First-principles data

SnGeO4 (Cmmm), (100) surface, 9.8 Å film
functional: PBE0@PBE
CBM depth below vacuum: 6.84 eV

ordered Cd0.5Zn0.5Cl2 (C2/m), two-dimensional structure, 3L
functional: LDA
CBM depth below vacuum: 4.46 eV

Sn2TiZrS8 (P2), two-dimensional structure, 2L
functional: LDA
CBM depth below vacuum: 6.02 eV

Bi2O2Se (I4/mmm), (101) surface, 11.1 Å film
functional: PBE
CBM depth below vacuum: 3.14 eV

Bi2Sb2SeSTe4, sheet
functional: HSEsol
remark: doubtful
CBM depth below vacuum: 4.09 eV

(111) Si-I surface, 15.8 Å thick hydrogen-passivated film
functional: revTPSS
CBM depth below vacuum: 3.92 eV

(11-20) AlIn2P2As surface (P3m1), 4.2 Å thin film
functional: PW91
CBM depth below vacuum: 3.51 eV

(001) RbBSe3 surface (P2_1/c), 5.9 Å thin film
functional: HSE06@PBE
CBM depth below vacuum: 2.66 eV

(110) Li2CsCl3 surface (Cmcm), 7.3 Å thin film
functional: PBEsol
CBM depth below vacuum: 1.54 eV

(11-20) NiTeSe surface (P3m1), 3.7 Å thin film
functional: PBEsol
CBM depth below vacuum: 4.33 eV

(110) chalcopyrite GaAgSe2 surface, 4.2 Å thin film
functional: HSE06
CBM depth below vacuum: 3.44 eV

(11-20) SnCdPSb surface (R3m), 6.6 Å thin film
functional: PBE
CBM depth below vacuum: 4.88 eV

(11-20) In2S3 surface (R-3), 6.5 Å thin film
functional: LDA
CBM depth below vacuum: 4.85 eV

(001) NbYO4 surface (P2/c), 5.3 Å thin film
functional: PBE
CBM depth below vacuum: 3.21 eV

monoclinic AlNbO4 (C2/m), (100) surface, 5.8 Å film
functional: PBE
CBM depth below vacuum: 3.97 eV

(001) ordered Si0.5Ge0.5 surface (Pmma), 22.0 Å thick hydrogen-passivated film
functional: MS2
CBM depth below vacuum: 3.76 eV